Simulation summary

Within DFT (PBEsol), wurtzite AlN with B on 8.33% of the cation sites ((0001) film at +3% biaxial strain, one quasi-random Al44B4N48 cell) (remark: not checked against measurements) is found to have a longitudinal acoustic velocity along c (open circuit) of 10.26 km s⁻¹.

wurtzite Al0.67Sc0.33N in which Mg replaces 6.25% of the cations and 2.08% of the N sites are left vacant for charge compensation (stress-free, Al29Sc16Mg3N47 SQS supercell, one configuration) was studied in hybrid DFT (HSE06), where its longitudinal acoustic velocity along c (open circuit) equals 8.54 km s⁻¹.

Mg-Si co-doped wurtzite AlN with 4.17% Mg and 4.17% Si on the cation sites (stress-free, Al44Mg2Si2N48 SQS supercell, one configuration) was studied in DFT (LDA), where its longitudinal acoustic velocity along c (open circuit) equals 10.91 km s⁻¹.

Within DFT (PBEsol), wurtzite AlN with Sr on 12.5% of the cation sites and Ge on 12.5% of the cation sites (stress-free, one quasi-random Al36Sr6Ge6N48 cell) is found to have a longitudinal acoustic velocity along c (open circuit) of 8.83 km s⁻¹.

Within DFT (PBEsol), wurtzite Al0.67Sc0.33N with Ga on 8.33% of the cation sites ((0001) film at -1% biaxial strain, one quasi-random Al28Sc16Ga4N48 cell) (remark: not checked against measurements) is found to have a longitudinal acoustic velocity along c (open circuit) of 8.41 km s⁻¹.

Within DFT (PBEsol), wurtzite-structure AlN with 33.3% of its cation sites occupied by La (film orientation (0001), -2% biaxial strain, Al32La16N48 simulation cell, one quasi-random structure) (remark: not checked against measurements) is found to have a longitudinal acoustic velocity along c (open circuit) of 6.98 km s⁻¹.

Within r2SCAN+rVV10, wurtzite-structure GaN with 8.33% of its cation sites occupied by Gd (film orientation (0001), -1% biaxial strain, Ga44Gd4N48 simulation cell, one quasi-random structure) (remark: not checked against measurements) is found to have a longitudinal acoustic velocity along c (open circuit) of 7.46 km s⁻¹.

Within r2SCAN+rVV10, wurtzite-structure GaN with 50% of its cation sites occupied by Sc (film orientation (0001), +2% biaxial strain, Ga24Sc24N48 simulation cell, one quasi-random structure) (remark: not checked against measurements) is found to have a longitudinal acoustic velocity along c (open circuit) of 6.66 km s⁻¹.

Within r2SCAN+rVV10, wurtzite GaN with Zn on 25% of the cation sites and Zr on 25% of the cation sites (stress-free, one quasi-random Ga24Zn12Zr12N48 cell) (remark: not checked against measurements) is found to have a longitudinal acoustic velocity along c (open circuit) of 6.45 km s⁻¹.

wurtzite-type GaN with Sc substituting 16.7% of the cations in c-axis-oriented columns (σ = 0, Ga40Sc8N48 supercell) was studied in DFT (LDA) (remark: not checked against measurements), where its longitudinal acoustic velocity along c (open circuit) equals 7.66 km s⁻¹.

Within DFT (LDA), wurtzite Al0.67Sc0.33N with Ge on 12.5% of the cation sites and compensating vacancies on 4.17% of the cation sites (stress-free, one quasi-random Al24Sc16Ge6N48 cell) is found to have a longitudinal acoustic velocity along c (open circuit) of 8.03 km s⁻¹.

Within DFT (LDA), wurtzite-structure AlN with 50% of its cation sites occupied by Er (stress-free, Al24Er24N48 SQS supercell, one configuration) is found to have a longitudinal acoustic velocity along c (open circuit) of 5.68 km s⁻¹.

Within r2SCAN+rVV10, wurtzite AlN with Ca on 16.7% of the cation sites and Hf on 16.7% of the cation sites ((0001) film at -1% biaxial strain, one quasi-random Al32Ca8Hf8N48 cell) (remark: not checked against measurements) is found to have a longitudinal acoustic velocity along c (open circuit) of 7.48 km s⁻¹.

Within DFT (r2SCAN), wurtzite-type Zn0.67Mg0.33O containing Zr at 2.08% of cation sites and charge-balancing cation vacancies at 2.08% of cation sites (stress-free, Zn30Mg16ZrO48 SQS supercell, one configuration) (remark: not checked against measurements) is found to have a longitudinal acoustic velocity along c (open circuit) of 6.23 km s⁻¹.

Within DFT (r2SCAN), wurtzite-type GaN containing Hf at 12.5% of cation sites and charge-balancing cation vacancies at 4.17% of cation sites (stress-free, Ga40Hf6N48 SQS supercell, one configuration) (remark: not checked against measurements) is found to have a longitudinal acoustic velocity along c (open circuit) of 6.77 km s⁻¹.

Within r2SCAN+rVV10, wurtzite-structure AlN with 33.3% of its cation sites occupied by In (film orientation (0001), -2% biaxial strain, Al32In16N48 simulation cell, one quasi-random structure) (remark: not checked against measurements) is found to have a longitudinal acoustic velocity along c (open circuit) of 8.79 km s⁻¹.